DFT results

HSE06 on r²SCAN geometries predicts that an In atom (neighbours O at 2.02, 2.10, 2.20, 2.37 and 2.42 Å; nearest metal Zn at 3.15 Å; 2.07 Å from the defect) at an O vacancy (charge +2; the missing O was bonded to 2 In and 1 Zn; nearest metals In at 2.1 Å, In at 2.4 Å, Zn at 2.7 Å, Ga at 3.1 Å and Zn at 3.4 Å) in amorphous In-Ga-Zn oxide (In:Ga:Zn = 2:1:2) (remark: such values missed their lab check, which had only other elements; a learned potential made the glass) has a nuclear quadrupole interaction constant C_Q(¹¹⁵In) of -342 MHz and a ηQ of 0.65. transition-state theory on ωB97M-V//PBE0-D3(BJ) gives the gas-phase reaction Zr(OiPr)4 + H2S → Zr(OiPr)3(SH) + iPrOH (remark: not checked against measurements; the saddle lies below the separated products; the barrier from the reactants' complex may be much higher) a log10 of the effective first-order rate constant in s⁻¹ for 100 Pa of coreactant at 200 °C of -0.7, a log10 of the effective first-order rate constant in s⁻¹ for 100 Pa of coreactant at 300 °C of -0.5 and a log10 of the effective first-order rate constant in s⁻¹ for 100 Pa of coreactant at 400 °C of -0.3. optB88-vdW on rev-vdW-DF2 geometries predicts that an ordered monolayer of the sulfonic acid C12H26O3S (R-SO3H → RSO3* + ½ H2, R = dodecyl) on clean Ru(0001) (remark: not checked against measurements; a small difference, which magnifies errors) has a differential reaction energy per molecule from 3.17 to 3.97 molecules/nm² (negative = favorable) of -3.6 eV and a differential reaction energy per molecule from 3.97 to 4.54 molecules/nm² (negative = favorable) of -3.6 eV. harmonic transition-state theory on r²SCAN+rVV10//rev-vdW-DF2 gives the reaction Mo(C6H6)(CO)3* → Mo(cyclo[CCHCHCHCHCH])(CO)3* + H* on Mo(110) precovered with 11.4 O per nm² (slab cell with a surface area of 1.75 nm²) (remark: the same calculation in rev-vdW-DF2 missed its lab check on clean surfaces' barriers; the layer rearranges into a higher form than its reference, and a lower one may exist; the layer has a lower arrangement that the search missed) a log10 of the forward rate constant in s⁻¹ at 200 °C of -6.4, a log10 of the forward rate constant in s⁻¹ at 300 °C of -2.9 and a log10 of the forward rate constant in s⁻¹ at 400 °C of -0.5. CCSD(T)//ωB97X-D3(BJ) predicts that gaseous RuCl2(NH2) (name: amidodichlororuthenium) (remark: not checked against measurements) has a vertical ionization potential of 8.66 eV, an adiabatic ionisation energy of 8.58 eV, an electron affinity (vertical) of 1.90 eV, an electron affinity E(optimized neutral) − E(optimized anion) of 2.56 eV and a vertical electron detachment energy of the anion of 2.86 eV. ωB97X-D3(BJ) gives the reactant complex of the gas-phase reaction Al(CH3CH(CH3)O)(CH3)2 + SiH3NHSiH3 → Al(CH3CH(CH3)O)(N(SiH3)2)(CH3) + CH4 (singlet; second reactant: a molecular model of an imide bridge; surface modeled: silicon nitride) an entropy relative to the separated reactants at 298 K and 1 bar of -227.2 J/(mol K), an O–Si bond length (additional bond between the reactants) of 2.08 angstrom, a Mayer bond order for the additional inter-reactant O-Si bond of 0.41 and a sum of Hirshfeld charges on the atoms of the first reactant of -0.05 e. optB88-vdW//rev-vdW-DF2 gives the cleavage of cyclo[CH(SiCl)CHCHCHCH]* into C5H5* and SiCl* on the Si-terminated (021) facet of C49-phase TiSi2 (cell edges a < c < b) (remark: the same calculation in rev-vdW-DF2 missed its lab check) an activation energy (Ea) relative to the adsorbed reactant state of 0.64 eV. CCSD(T)//ωB97X-D3(BJ) gives the gas-phase dissociative ionization e⁻ + AlCpH → AlCp + H⁺ + 2 e⁻ (remark: not checked against measurements) a thermochemical threshold at 0 K of 14.73 eV. ωB97M-V//r²SCAN+rVV10 predicts that tricarbonyl(1,3-cyclohexadiene)ruthenium adsorbed on amorphous SiO2 with 2.1 OSiMe3 and 2.1 OH per nm² (coverage 0.69 per nm², intact) (remark: not checked against measurements; one small patch, and a learned potential made the glass; the surface is metastable, as it has a lower form) has an adsorption energy E_ads (negative = exothermic) of -0.85 eV. HSE06-D3(BJ)//r²SCAN+rVV10 with a ωB97M-V cluster correction gives the reaction CH3Cl(g) → CH3* + Cl* (dissociative adsorption; CH3 goes to the C atom and Cl to the Si atom) at an atom of a step's edge and a top atom bonded to it (bare C and bare Si) on bilayer-stepped 4H-SiC(0001), otherwise H-saturated (in-plane supercell area 2.62 nm²) (remark: not checked against measurements) an adsorption energy before reaction, E(adsorbed) − E(separated) of -0.87 eV and an energy change on going from the separated reactants to the product of -3.89 eV. PBE0-D3(BJ)//ωB97X-D3(BJ) predicts that the gas-phase dissociation SiMe2(nPr) → SiMe2 + nPr (remark: not checked against measurements) has a ΔE_diss(0 K) of 2.64 eV. rev-vdW-DF2 predicts that CH2CHCH2(ads) on (Co,Si)-terminated CoSi(100) (Si precoverage = 15.4 atoms/nm²) (slab cell with a surface area of 1.17 nm²) (remark: the surface itself rearranges; the layer rearranges into a higher form than its reference, and a lower one may exist) has a d_min(C–Si), adsorbate C to surface Si of 1.91 angstrom, a r_max(C–H), adsorbate-internal bonds of 1.11 angstrom and a longest carbon-carbon bond length in the adsorbate of 1.55 angstrom. r²SCAN+rVV10 with HSE06 band edges gives Cr at the Zn position in zinc telluride (remark: a further charge may be stable; this method missed its lab check) an upper limit of the stable charge-state range of 1 e and a lowest stable charge state of -1 e. r²SCAN + Boltzmann transport with a constant mean free path gives TiLaGe3 (space group P63/mmc) (after r2SCAN structural relaxation) (remark: not checked against measurements) an orbital magnetoresistance with the field perpendicular to the current (three-axis average, field × mean free path = 100 T nm) of 2.3 %, an orbital magnetoresistance with the field perpendicular to the current (three-axis average, field × mean free path = 1000 T nm) of 42 %, a relative resistivity change from orbital motion in a longitudinal magnetic field, averaged over three axes at Bℓ = 100 T nm of 1.4 % and a relative resistivity change from orbital motion in a longitudinal magnetic field, averaged over three axes at Bℓ = 1000 T nm of 20 %. r²SCAN-D4/SMD//B3LYP-D4 predicts that the Si–C bond-breaking reaction of SiF3-CH2SiH3 (a cluster modeling SiC or SiCO) with OH⁻ in water (1 M etchant, 3 more waters treated explicitly, associative channel) (remark: this method missed its lab check; no saddle was found, so a constrained structure stands in for it) has a G_rel of the Si–O bond-forming, H-transfer transition state TS1 (25 °C, zero at separated reactants) of 33.7 kJ/mol. rev-vdW-DF2 predicts that SiF2I adsorbed on Si-terminated MnP-type RhSi(011) (axes b < a < c) (remark: this method missed its lab check; some starts fell apart, so it may be short-lived) has a formation energy w.r.t. HF(g) + SiH4(g) + HI(g) + H2(g) of -4.56 eV. DFT (PBEsol) gives O-deficient, B-doped monoclinic Hf0.5Zr0.5O2 (P21/c), 12.5% of cation sites holding B and 3.12% of O sites empty for charge neutrality (fully relaxed Hf14Zr14B4O62 supercell, one special quasi-random structure) (remark: not checked against measurements) a total energy difference with respect to the polar Pca2_1 polymorph of -65.5 meV per formula unit. transition-state theory on optB88-vdW//r²SCAN+rVV10 predicts that the reaction Hf(OiPr)4 → Hf(OiPr)3* + OiPr* (Hf(OiPr)4 = tetraisopropoxohafnium) at a full inhibitor layer of acetic acid (bound by AcOH → C2H3O2* + ½ H2; 7.4 per nm²), less one molecule per cell, on clean W(110) (supercell area 1.48 nm², p_gas = 10 Pa) (remark: not checked against measurements; a higher saddle may lie on the way; the inhibitors move aside, over an unknown barrier; with estimated vibrations) has a log10 of the rate constant from the adsorbed state in s⁻¹ at 250 °C of -25.8. rev-vdW-DF2 gives the reaction CHC* + O* → C2* + OH* on Ir(211) (remark: not checked against measurements) a reaction energy with each species adsorbed separately of 0.49 eV. r²SCAN + Boltzmann transport predicts that atomically smooth, adsorbate-free Si-terminated MoSi2(001) in the C11b structure (surface termination: first layer 1.33 Å above second layer ((Si)), primitive in-plane cell) (remark: this method missed its lab check on pure metals) has a 1 - p (0 for a specular surface) of 0.005, a (ρ − ρ_bulk)·d per surface of a thick film of 0.29 μΩ cm nm, a diffuse scattering fraction 1 - p before relaxation (0 for specular scattering) of 0.005 and a (ρ_film − ρ0)·t/2 for a thick film with two identical, totally diffuse surfaces of 62.46 μΩ cm nm. transition-state theory on rev-vdW-DF2//r²SCAN+rVV10 predicts that the reaction Ru(C5H5)* + H2 → RuH* + CpH on hydroxylated monoclinic ZrO2(-111), with 4.5 bridging OH per nm², carrying the product of O-H* + RuCp2 → O-Ru(C5H5)* + CpH (supercell area 1.33 nm², p_gas = 10 Pa) (remark: not checked against measurements; a lower path may exist; the precursor's own reaction is doubtful; with estimated vibrations) has a log10 of the rate constant from the adsorbed state in s⁻¹ at 250 °C of -9.3. B2GP-PLYP-D3(BJ)//ωB97X-D3(BJ) gives the gas-phase electron-impact dissociative ionization TiCl2Br2 + e⁻ → Br⁺ + TiCl2Br + 2e⁻ (remark: not checked against measurements) a thermochemical threshold at 0 K of 15.13 eV. r2SCAN meta-GGA predicts that Co substituting for Al at the (211) twin boundary in θ-CuAl2 (substituting for Al 0.9 Å from the boundary plane, one solute atom per 0.74 nm²) (remark: not checked against measurements) has an impurity segregation energy with respect to a substitutional lattice site in bulk CuAl2 (negative if bound) of -0.44 eV. rev-vdW-DF2 gives the reaction HI* → H* + I* on Hf/N-terminated HfN(100) (remark: this method missed its lab check; probably too high; no saddle, as the path falls straight to the products; a reactant or product has no intact minimum) a highest energy on the proposed pathway, relative to the vapour-phase reactant of -0.61 eV. rev-vdW-DF2//r²SCAN+rVV10 gives the reaction Zn* + 2 F* + NH3(g) → Zn vacancy + ZnF2(NH3)(g) at a top Zn atom (originally bonded to 5 F) on ZnF2(110) (1.65 nm² slab cell) (remark: not checked against measurements) an overall ΔE per removed atom of 2.25 eV. LAK on r²SCAN geometries predicts that a Ga atom (bonded to 4 O; 3.47 Å from the defect) at an O vacancy (charge 0; the missing O was bonded to 1 In, 1 Ga and 1 Zn; nearest metals Ga at 1.5 Å, In at 1.9 Å, Zn at 2.2 Å, Ga at 3.3 Å and Ga at 3.4 Å) in amorphous InGaZnO4 of low density (4.75 g/cm³) (remark: such values missed their lab check; a learned potential made the glass; the sign means little, as η is near 1) has a ⁷¹Ga quadrupole coupling constant (C_Q) of 16.8 MHz. ωB97M-V without VV10//ωB97X-D3(BJ) predicts that gaseous ReO2Cl3 (name: trichlorodioxorhenium) has a total dipole moment of 0.22 D. scalar-relativistic r²SCAN predicts that an isolated pair of neutral Ca and As atoms (lowest electronic state found, positive if the As end is positive) has an electric dipole moment at an internuclear distance of 1.1 Å of -4.30 D, an electric dipole moment at an internuclear distance of 1.2 Å of -0.69 D, an electric dipole moment at an internuclear distance of 1.3 Å of -0.89 D, an electric dipole moment at an internuclear distance of 1.4 Å of -0.74 D, an electric dipole moment at an internuclear distance of 1.5 Å of -0.33 D and an electric dipole moment at an internuclear distance of 1.6 Å of -1.85 D. CCSD(T)//ωB97X-D3(BJ) predicts that gaseous HCNH (name: iminomethyl radical) has an adiabatic ionisation energy of 7.01 eV and an electron affinity E(optimized neutral) − E(optimized anion) of 0.40 eV. r²SCAN + transition-state theory predicts that amorphous indium gallium oxide (In:Ga = 1:5 in atomic ratio) with interstitial hydrogen (180-atom cell, configuration 7) (remark: a learned potential made the glass; the activation energy is too high, to judge by measurements) has an Ea of defect diffusion in charge state +1, 100–400 °C of 1.19 eV and a log10 of the diffusion pre-exponential factor D0 in cm²/s, charge state +1, 100 to 400 °C of -1.4. r2SCAN meta-GGA gives In_Al defect near the interface between amorphous Al2O3 and the amorphous InGaZn4O7 beneath it (2.1 Å deep in the a-Al2O3 layer measured from interface 1, bonded to 4 O) (remark: one site in one model; shallow levels aren't counted) a q for E_VBM ≤ EF ≤ E_CBM in a-InGaZn4O7 of 0.00 e. DD-PBE0 on HSE06 geometries predicts that Cd on a lattice site in silicon (charge -1, spin 1/2, about Cs symmetry, nucleus: Si with 4 Si at 2.36 Å, 5.84 Å from the atom with the most spin, mean of 2 alike) (remark: sensitive to the k-mesh) has a Voronoi atomic spin population ρ of 0.014 electrons.